First-principles data

When a neutral Sn-site vacancy in SnGeSSe [R3m] (28-atom cell, chemical potentials of the pure elements) is calculated with GGA-PBE (remark: doubtful: it includes the strain energy of another functional's geometry), the defect formation energy is 0.81 eV.
When a neutral Al-site vacancy in calcium aluminum arsenide CaAlAs [P3m1] (27-atom cell, chemical potentials of the pure elements) is calculated with LAK (remark: doubtful: it includes the strain energy of another functional's geometry), the defect formation energy is 0.40 eV.
When a neutral Ge-on-Ti antisite defect (site 2 of 2) in ZrTi2GeO8 [Pm] (24-atom cell, chemical potentials of the pure elements) is calculated with LDA (remark: doubtful: it includes the strain energy of another functional's geometry), the defect formation energy is 4.42 eV.
We ran WC on a neutral Cu-site vacancy in copper gallium sulfide [P3m1] (referenced to the elemental phases, 36 atoms per supercell, biaxial ε_∥ = -4.5% in (0001)) (remark: doubtful: it includes the strain energy of another functional's geometry) and found that its defect formation energy is -0.14 eV.
When a neutral Ca-on-Cu antisite defect in calcium copper fluoride CaCuF4 [I4/mcm] (24-atom cell, chemical potentials of the pure elements) is calculated with SevenNet-l3i5 (machine-learned potential), the defect formation energy is -6.36 eV.
When a neutral N vacancy (next to 1 Ga, 3 In and 2 Sc) in ScIn4GaN6 [C2/m] (24-atom cell, from the pure elements) is calculated with GGA-PBEsol, the defect formation energy is 2.06 eV.
We ran PET-OMAD-S (machine-learned potential) on a neutral Ru interstitial in skutterudite LaRu4P12 (34-atom cell, chemical potentials of the pure elements) and found that its defect formation energy is 1.30 eV.
We ran optB88-vdW on a neutral Bi-on-Te antisite (3-fold site) in GeBi2Te4 [R-3m] (28-atom cell, from the pure elements) and found that its defect formation energy is 0.78 eV.